Simulation summary

Formula & Space group & Theory & Relative energy E$_{rel}$ vs. the P63/mmc (form 1) polymorph [meV/atom] \\
\hline
zincblende NbN & F$\bar{4}$3m & SevenNet-l3i5 (machine-learned potential) & 218.8 \\